{"compound": "FeRhPt2", "space_group": "Cmmm", "method": "r²SCAN", "mean Bader basin volume (Fe) [Å³]": 10.0, "mean Bader basin volume (Rh) [Å³]": 13.8, "mean Bader basin volume (Pt) [Å³]": 16.7}
{"compound": "ordered Hf0.0625Zr0.875Ti0.0625", "space_group": "Amm2", "method": "r²SCAN", "mean Bader basin volume (Hf) [Å³]": 24.1, "mean Bader basin volume (Zr) [Å³]": 23.0, "mean Bader basin volume (Ti) [Å³]": 21.1}
{"compound": "C8H12Ag2FeN4O2S2", "space_group": "P21/c", "method": "r2SCAN+rVV10", "mean Bader basin volume (S) [Å³]": 15.5}
{"compound": "strontium azide", "space_group": "Fddd", "method": "r²SCAN", "mean Bader basin volume (Sr) [Å³]": 17.4, "mean Bader basin volume (N) [Å³]": 14.5}
{"compound": "CaVO3", "space_group": "P-1", "method": "r2SCAN+U", "mean Bader basin volume (Ca) [Å³]": 11.6, "mean Bader basin volume (V) [Å³]": 7.1, "mean Bader basin volume (O) [Å³]": 13.6}
{"compound": "RaZrSi3O9", "space_group": "P-6c2", "method": "r²SCAN", "mean Bader basin volume (Ra) [Å³]": 30.4, "mean Bader basin volume (Zr) [Å³]": 9.9, "mean Bader basin volume (Si) [Å³]": 2.8, "mean Bader basin volume (O) [Å³]": 16.9}
{"compound": "InGaAl2Br8", "space_group": "P-3m1", "method": "r2SCAN+rVV10", "mean Bader basin volume (In) [Å³]": 33.7, "mean Bader basin volume (Ga) [Å³]": 25.2, "mean Bader basin volume (Al) [Å³]": 5.3, "mean Bader basin volume (Br) [Å³]": 41.7}
{"compound": "V2MoRh9", "space_group": "R3m", "method": "r²SCAN", "mean Bader basin volume (V) [Å³]": 9.2, "mean Bader basin volume (Mo) [Å³]": 12.3, "mean Bader basin volume (Rh) [Å³]": 14.8}
{"compound": "NaAg2Br4", "space_group": "Imma", "method": "r2SCAN+rVV10", "mean Bader basin volume (Na) [Å³]": 9.0, "mean Bader basin volume (Ag) [Å³]": 18.9, "mean Bader basin volume (Br) [Å³]": 32.5}
{"compound": "Cs3NaZn2Sn2", "space_group": "Pm", "method": "r²SCAN", "mean Bader basin volume (Cs) [Å³]": 43.0, "mean Bader basin volume (Na) [Å³]": 15.2, "mean Bader basin volume (Zn) [Å³]": 30.3, "mean Bader basin volume (Sn) [Å³]": 59.4}
{"compound": "MgZrAu4", "space_group": "C2/m", "method": "r²SCAN", "mean Bader basin volume (Mg) [Å³]": 5.7, "mean Bader basin volume (Zr) [Å³]": 12.9, "mean Bader basin volume (Au) [Å³]": 22.7}
{"compound": "VPd12Al3", "space_group": "P4/mmm", "method": "r²SCAN", "mean Bader basin volume (V) [Å³]": 9.9, "mean Bader basin volume (Pd) [Å³]": 16.7, "mean Bader basin volume (Al) [Å³]": 7.4}